Computed values

Task: estimate the HSE06 on r2SCAN geometries result for Ti dopant on the Si sublattice at the C-core Lomer dislocation (pure edge) in SiC (space group F-43m) (Burgers vector 1/2⟨110⟩, line along ⟨110⟩, glide plane (001), core structure: 5/7 ring, one defect per 12.3 Å of line) (remark: not checked against measurements; the crystal between the cell's cores is strongly sheared).
Answer: most stable charge state (at the core, Fermi level at mid-gap) 0.00 e and most stable charge state (in the bulk, Fermi level at mid-gap) 0.00 e